{"formula": "Ga-terminated GaAs(001)/Al2O3 heterostructure", "case": "Ga atom (bonded to 1 O at 1.85 Å and 2 As at 2.35 to 2.40 Å; 0.0 Å from the defect's centre; 1.1 Å into the GaAs from the interface) at a Ga dangling bond (backed by two As and one O) (charge +1; 1.1 Å into the GaAs from the interface) in a stack", "xc": "HSE06 ΔSCF", "remark": "atoms' shifts narrowly missed their lab check; one small model of the interface", "Ga 2p core-level shift relative to the same atom in the defect-free structure [eV]": 1.12}
{"formula": "indium gallium oxide (amorphous, 1 In per 5 Ga)", "case": "Ga atom (neighbours O at 1.85, 1.86, 1.89, 1.91 and 2.05 Å; nearest metal Ga at 2.79 Å; 2.59 Å from the defect) at interstitial H (charge +1; as a hydroxyl; nearest metals Ga at 2.3 Å, Ga at 2.6 Å, Ga at 2.8 Å, Ga at 2.8 Å and Ga at 2.8 Å)", "xc": "HSE06 ΔSCF on r2SCAN geometries", "remark": "not checked against measurements; a learned potential made the glass; without the cell's charged background, about 0.2 eV higher per unit of positive charge", "XPS chemical shift ΔE_b of the Ga 2p level relative to its mean in the defect-free film [eV]": 0.34}
{"formula": "low-density amorphous InGaZnO4 (4.75 g/cm³)", "case": "metal with a share of the trapped electrons at interstitial H (charge -1; with two electrons trapped on metals)", "xc": "HSE06 ΔSCF on r2SCAN geometries", "remark": "not checked against measurements; a learned potential made the glass; without the cell's charged background, about 0.2 eV higher per unit of positive charge; some sites may ionize in a larger cell; some sites aren't minima in HSE06; most sites include a lasting rearrangement of the glass; most sites are probably less stable than at charge +1", "mean Ga 2p core-level binding-energy shift over 6 Ga sites (relative to the Ga mean in the defect-free film) [eV]": -0.84, "lowest Ga 2p binding energy shift among 6 Ga sites with respect to the Ga average in the defect-free film [eV]": -1.18, "ΔBE(Ga 2p) relative to the Ga mean in the defect-free film (max of 6 Ga sites) [eV]": -0.59}
{"formula": "amorphous oxide with a metal composition of In:Ga:Zn = 1:3:6", "case": "Ga atom (neighbours O at 1.86, 1.88, 1.93 and 2.17 Å; H at 1.63 Å; nearest metal Zn at 2.89 Å; 1.63 Å from the defect) at an O vacancy holding one H (charge -1; as H on metal; the missing O was bonded to 1 In, 1 Ga and 2 Zn; nearest metals Zn at 1.6 Å, Zn at 1.8 Å, Ga at 2.2 Å, In at 2.3 Å and Zn at 2.6 Å)", "xc": "HSE06 ΔSCF on r2SCAN geometries", "remark": "not checked against measurements; a learned potential made the glass; it may ionize in a larger cell; metals trap two of the electrons, and in HSE06 such forms are almost never as stable as charge +1; without the cell's charged background, about 0.2 eV higher per unit of positive charge", "XPS chemical shift ΔE_b of the Ga 2p level relative to its mean in the defect-free film [eV]": -0.38}